Computed values

Q: What does HSE06 give for a (11-20)-oriented surface of Co2Sn3Te3 (R-3) (top layer Te, then Sn3Te2, from the bulk band edges)?
A: The E_vac − E_VBM is 4.8 eV.

Q: What does r2SCAN with HSE06 band edges give for Mn(Hf) in alpha-NaFeO2-type SrHfN2 (R-3m) (remark: further charges may be stable)?
A: The E(−/0) - E_VBM is 1.17 eV and the E_CBM - E(−/0) is 0.02 eV.

Task: estimate the r2SCAN with HSE06 band edges result for H(i) in orthorhombic yttrium tungstate.
Answer: E(−/+) - E_VBM 4.34 eV and E_CBM - E(−/+) 1.81 eV

Q: What does HSE06 give for V(P) in In4AsP3 (Amm2) (Wyckoff 4d, x = 0, y = 0.25, z = 0.62)?
A: The E(+/3+) - E_VBM is 0.08 eV, the E_CBM - E(+/3+) is 1.02 eV, the E(−/+) - E_VBM is 0.92 eV and the E_CBM - E(−/+) is 0.18 eV.

Task: estimate the r²SCAN result for a (10-1)-oriented surface of Sr2SiS4 (P21/m) (top layer Sr, then S).
Answer: theoretical Eg,surf 3.40 eV

Task: estimate the r2SCAN+U result for a random substitutional alloy of CaCr1.5V0.5O4 (P21/c).
Answer: enthalpy of formation -2.7 eV atom⁻¹

Q: What does r2SCAN with HSE06 band edges give for N on O's site in SrSnV2O8 (C2/c) (site 8f at 0.23 0.23 0.21) (remark: further charges may be stable)?
A: The E(2+/3+) - E_VBM is 0.57 eV, the E_CBM - E(2+/3+) is 4.28 eV, the E(0/2+) - E_VBM is 1.98 eV, the E_CBM - E(0/2+) is 2.88 eV, the E(−/0) - E_VBM is 2.37 eV and the E_CBM - E(−/0) is 2.48 eV.

Q: What does r²SCAN give for the (100) surface of KVO3 (Pbcm) (ending in K over O, from the bulk band edges)?
A: The E_vac − E_VBM is 5.3 eV.

Q: What does r2SCAN with HSE06 band edges give for S on N's site in α-Si3N4 (P31c) (site 6c at 0.0 0.69 0.04)?
A: The number of unpaired electrons per defect of charge +1 is 0.00, the number of unpaired electrons per defect of charge -1 is 0.00, the number of unpaired electrons per defect of charge -2 is 1 and the number of unpaired electrons per defect of charge -3 is 0.00.

Q: What does r2SCAN with HSE06 band edges give for La(i) in fergusonite lanthanum orthoniobate (C2/c) (at the allowed chemical potentials that minimize its formation energy)?
A: The midgap formation energy is 2.12 eV.

Q: What does HSE06 give for Si(As) in Sr2Zn2As3 (C2/m) (Wyckoff position 4i (0.11, 0, 0.96))?
A: The E(−/0) - E_VBM is 0.02 eV and the E_CBM - E(−/0) is 0.64 eV.

Task: estimate the r2SCAN+rVV10 with HSE06 band edges result for N(Se) in Ag2Al2TeSe3 (C2) (Wyckoff position 2b at (0, 0.74, 0.5), most favourable chemical potential limit for the defect).
Answer: midgap formation energy 2.21 eV

Q: What does r²SCAN give for the (211) surface of Nb6InSb (Pm-3) (ending in 2 Nb over Nb2InSb)?
A: The perpendicular relaxation of the outermost niobium atoms away from the slab's central plane is -0.32 Å.

Q: What does r2SCAN+rVV10 give for a (112)-oriented surface of Ba2Ca2BiSbS (I4mm) (top layer a half-occupied layer of S, then Bi, from the bulk band edges)?
A: The E_vac − E_CBM is 3.4 eV.

Q: What does r2SCAN+rVV10 give for silicon monotelluride (SiTe) (Cmc21)?
A: The monolayer thickness between outermost atomic centers is 4.43 Å, the interlayer spacing in the crystal is 7.34 Å and the min. interlayer contact length is 4.05 Å.

Q: What does r²SCAN give for a (110)-oriented surface of Cu4SiP8 (I41/a) (top layer Cu, then P, Cu and P, from the bulk band edges)?
A: The E_vac − E_VBM is 5.6 eV.